Crystal & System & Method & d_TS(Si–H), reacting atoms [Å] & d_TS(Si–W), reacting atoms [Å] & d_TS(H–W), reacting atoms [Å] \\
\hline
bare W(110) & reaction SiH3(NSi2H6) → SiH2(NSi2H6)* + H* at a full inhibitor layer of (dimethylamino)trimethylsilane (bound by SiMe3(NMe2) → SiC5H14N* + ½ H2; 2.0 per nm²), less one molecule per cell,, 1.48 nm² cell & r2SCAN+rVV10 & 2.05 & 2.51 & 1.78 \\